Q: What does r2SCAN+rVV10 give for SnC11 [P-6m2]?
A: The average DOS within approximately ±0.4 eV of the Fermi level is 0.072 states/eV per atom.

Q: What does PBE give for SnAuNi2 [P4/mmm, No. 123] (+3.6% biaxial strain in the (001) plane)?
A: The computed band gap Eg is 0.00 eV.

Q: What does PBEsol give for chalcopyrite InLiTe2 (+4.5% biaxial strain in the (001) plane)?
A: The lowest optical-branch frequency at the BZ center (negative for an imaginary mode) is 33.22 cm^-1.

In the lab, unstrained Cu2O (Pn-3m) shows a band gap of 2.2 eV (0 K).
Q: What does HSEsol give for Cu2O [Pn-3m] (+2.4% biaxial strain in the (001) plane)?
A: The computed band gap Eg is 1.90 eV.

Q: What does LDA give for alpha-Sn [Fd-3m]?
A: The average DOS within approximately ±0.2 eV of the Fermi level is 0.063 states/eV per atom.

Q: What does PBEsol give for Sn2Si3 [R3m, No. 160]?
A: The computed band gap Eg is 0.00 eV.

Q: What does r²SCAN give for TiSiC2 [P3m1, No. 156]?
A: The ρ_calc is 3.553 g/cm3, the avg. NN distance rNN is 1.938 Å, the unit cell dimension a is 3.189 Å, the length of lattice vector c is 10.61 Å and the ⟨d⟩ from the Ti site to its 4 NNs is 2.008 Å.

Task: estimate the r²SCAN result for FeSi-type RuSi [P2_13, No. 198].
Answer: Hill shear modulus 113.6 GPa, E_Hill 291.1 GPa, elastic stiffness c11 323.6 GPa, elastic stiffness c12 171.2 GPa and elastic stiffness c44 148.5 GPa

Task: estimate the r2SCAN+rVV10 result for Cu5Ir [R-3m, No. 166] (remark: doubtful: it includes the strain energy of another functional's geometry).
Answer: formation energy per atom 0.41 eV atom⁻¹

Task: estimate the LDA (VWN) result for Be3HgS2Se2 [Pmm2, No. 25] (remark: doubtful).
Answer: mh* (harmonic average over directions) 0.624 m_0

Q: What does PBEsol give for a two-dimensional crystal of GeS (on the lattice of GeSe)?
A: The computed band gap Eg is 1.62 eV.

When NiTiO3 (R-3) is measured, the density is 5 g/cm³ (hexagonal, 298 K) and a = 5.05, c = 13.85 Å (E2_2).
Q: What does PBEsol give for ilmenite NiTiO3 [R-3, No. 148]?
A: The ρ_calc is 5.234 g/cm3, the avg. NN distance rNN is 1.904 Å, the unit cell dimension a is 5.006 Å, the length of lattice vector c is 13.56 Å and the ⟨d⟩ from the Ni site to its 6 NNs is 2.035 Å.

Q: What does PBE give for TiHfO4 [P-4m2, No. 115] (at 20 GPa)?
A: The dilatation ΔV/V is -9.195 %.

Task: estimate the MACE-MPA-0 (machine-learned potential) result for Pb2LiRbCl6 [P4/mmm, No. 123].
Answer: volume per atom 36.6 Å³/atom

Q: What does r²SCAN give for a two-dimensional crystal of TiS2?
A: The mean 2D Young's modulus is 85.23 N/m.

Q: What does PBEsol give for Cd5S3Se2 [R3m, No. 160] (-1.5% biaxial strain in the (11-20) plane)?
A: The volume per atom is 25.7 Å³/atom.